Simulation summary

Crystal  Symmetry  Functional  Calculated E<sub>g</sub> [eV]
Hf2ZrS6  C2/m  GW (G₀W₀@r2SCAN)  2.02
C10H15CaNO9P2  P-1  HSE06  4.61